First-principles data

crystal & method & shortest Hf–N bond length between adsorbate and surface [Å] & shortest Hf-Hf bond length at the adsorbate/surface interface [Å] & shortest I–Hf bond length between adsorbate and surface [Å] & shortest N–Hf bond length between adsorbate and surface [Å] & longest Hf-I bond length in the adsorbate [Å] & r(Hf–N) within the adsorbate [Å] \\
\hline
Hf(NH2)I2 adsorbed on Hf/N-terminated HfN(100) & rev-vdW-DF2 & 2.08 & 3.08 & 3.00 & 2.29 & 3.00 & 2.17 \\